Computed values

At the transition-state theory on r2SCAN+rVV10 level, the reaction OH* + Hhfac → hfac* + H2O (Hhfac = hexafluoroacetylacetone (enol)) on methylated amorphous SiO2 with 2.8 Si-CH3/nm² and 1.4 OH/nm² (model of SiOCH) (1.45 nm² supercell, gas pressure 10 Pa) (remark: this method missed its lab check on sticking probabilities; one patch of a glass that a learned potential made; the slab may have a lower form) shows an Arrhenius activation energy of the reaction from the adsorbed state at 250 °C of 1.12 eV, a log10 of the first-order pre-exponential factor for reaction of the adsorbed species in s⁻¹ at 250 °C of 12.6, a log10 of the rate constant from the adsorbed state in s⁻¹ at 250 °C of 1.8, a log10(k_rev/s⁻¹) at 250 °C of 7.5 and a lg of the reactive collision probability at the surface at 250 °C of -9.2.